Compound	Space group	Theory	Result
pyrochlore Lu₂Ru₂O₇	-	r2SCAN meta-GGA	mean Lu Bader volume 11.6 Å³; mean Ru Bader volume 11.0 Å³; mean O Bader volume 11.7 Å³
monoclinic BaGa₂Si₂O₈	P2₁/c, #14	r2SCAN meta-GGA	convex hull distance ΔE_hull 0.0 meV atom⁻¹; E_coh 5.85 eV atom⁻¹; mass per unit volume 3.97 g/cm3